Computed values

Formula & Space group & System & Functional & Remark & Result \\
\hline
amorphous In-Ga-Zn oxide (In:Ga:Zn = 5:1:3) & - & O atom (neighbours Zn at 1.94 Å (which has 4 O), In at 2.16 Å (6 O), In at 2.17 Å (6 O), In at 2.23 Å (6 O)), defect-free, quenched sample 4 & DFT-r2SCAN & not checked against measurements; a learned potential made the glass & initial-state O 1s binding-energy shift (relative to its element's mean in the defect-free film) 0.11 eV \\
(Ca, Ta)-codoped AlN in the rocksalt structure (33.3% and 16.7% of cation sites, respectively) & - & cell and ions relaxed to zero stress, single Al$_{24}$Ca$_{16}$Ta$_8$N$_{48}$ SQS cell & r2SCAN+rVV10 & - & effective coordination number of N 3.9; mean bond length of N 2.059 Å \\
gaseous Ti(C5H5)2Cl2 & - & from the crystal with space group P-1, 4 formula units per primitive cell, hypothetical packing copied from the Zr analogue & rev-vdW-DF2 & - & dipole moment 4.73 D; lowest harmonic wavenumber 27 cm-1; mean Ti-Cl bond length 2.329 Å; mean Ti-C bond length 2.404 Å \\
a free-standing (-101) film of 8 cation layers cut from monoclinic (P21/c) ZrO2 & - & 1×2 cell, bare & r2SCAN+rVV10 & not checked against measurements & surface energy (mean of both faces) 1.7 J/m²; energy relative to the bulk monoclinic (P21/c) phase 456.6 meV per cation; magnitude of the difference between its faces' vacuum levels 0.00 eV \\
α-Al$_2$O$_3$(0001) slab with a fluorinated surface holding 15.3 F per nm² & - & reaction Al(NH3)2* + 3 F* → Al vacancy + AlF3(NH3)2(g) at a top Al atom (originally bonded to 3 O and 3 F), 1.37 nm² surface cell & HSE06-D3(BJ)//r2SCAN+rVV10 & not checked against measurements & desorption energy of the etch product 2.24 eV \\
amorphous Ga2O3 & - & Ga atom (neighbours O at 1.87, 2.00, 2.05 and 2.06 Å; H at 1.52 Å; nearest metal Ga at 3.03 Å; 1.52 Å from the defect) at an O vacancy holding one H (charge -1; as H on metal; the missing O was bonded to 3 Ga; nearest metals Ga at 1.1 Å, Ga at 1.6 Å, Ga at 2.5 Å, Ga at 3.1 Å and Ga at 3.4 Å) & DFT-r2SCAN & such values missed their lab check; a learned potential made the glass; metals trap two of the electrons, and in HSE06 such forms are almost never as stable as charge +1 & quadrupole coupling C_Q of ⁷¹Ga -39.4 MHz; field-gradient asymmetry η 0.32 \\
gaseous Mo(acac)2⁻ & - & quartet, rearranged, anion of: bis(acetylacetonato)molybdenum & r2SCAN-D4//ωB97X-D3(BJ) & the doublet is spin-contaminated, so the true gap may differ much; a ground state's spin is unsure & electronic energy of the doublet relative to the quartet -0.15 eV \\
alpha-GaN & - & Ge-on-N substitution, net spin moment: 0 μB for charge +5, 1 μB for charge +4, metastable defect configuration for charge +5 & DFT-HSE06 & it has rearranged away from the named sites; the same atoms are lower as another defect; one charge is never the lowest (negative U); an unsure charge correction; one charge would lose its carrier to a band; such values missed their lab check & relaxation energy (charge +5, from the geometry of charge +4) 0.63 eV; Huang Rhys factor (charge +5, from the geometry of charge +4) 21; effective phonon energy (charge +5, along the +5/+4 configuration coordinate) 25 meV; relaxation energy (charge +4, from the geometry of charge +5) 0.68 eV; Huang Rhys factor (charge +4, from the geometry of charge +5) 21; effective phonon energy (charge +4, along the +5/+4 configuration coordinate) 28 meV \\
tetragonal LuPd$_2$Si$_2$ & I4/mmm & r²SCAN geometry & r2SCAN + SOC + Boltzmann transport with a constant mean free path & the same calculation in r2SCAN missed its lab check & ordinary weak-field Hall coefficient at 295 K (negative if electron-like) (field along a) 1.41 ×10⁻¹⁰ m³/C; ordinary weak-field Hall coefficient at 295 K (negative if electron-like) (field along c) -1.01 ×10⁻¹⁰ m³/C; ordinary weak-field Hall coefficient at 295 K (negative if electron-like) (averaged over directions) 0.602 ×10⁻¹⁰ m³/C \\
HfZrO4 & Pc & Ga on Hf's site, net spin 2 μB at charge +1 and 1 μB at charge 0, in a metastable form at charge 0 & DFT-HSE06 & the same atoms are lower as another defect; the host itself traps this carrier about as well & transition level above valence band (+1/0) 0.67 eV; transition level below conduction band (+1/0) 4.95 eV \\
amorphous indium zinc oxide (In:Zn = 2:1 in atomic ratio) with interstitial hydrogen & - & average over sites & HISS & a learned potential made the glass; not checked against measurements; in r2SCAN it would probably ionise first at some sites; a larger cell would probably lower r2SCAN's barrier at some sites & lowest single-hop barrier (charge -1, H moves among the metals) 1.07 eV \\
adsorbate-free In$_2$O$_3$(111) (bixbyite) & - & top In atom (originally bonded to 5 O) carrying 3 Cl and 2 NMe3 (the surface has 3 H on its O atoms), 1.78 nm² surface cell & r2SCAN+rVV10 & a state may be metastable & Bader charge of the In atom 1.75 e; total Bader charge of the ligands -1.71 e; outward displacement of the In atom 3.05 Å; length of the In atom's shortest bond to the surface 2.13 Å; number of the In atom's remaining bonds to the surface 1 \\